Task: estimate the r2SCAN+rVV10 result for (benzene)(1,3-cyclohexadiene)ruthenium adsorbed on bare RuAl(110) (molecular adsorption, coverage 1.00 nm⁻²) (remark: partly dissociated, with a bond stretched by over 18%; at best metastable, as a reacted form is lower in r2SCAN+rVV10).
Answer: net charge of the adsorbed species by Bader partitioning -1.58 e and work function change upon adsorption -1.20 eV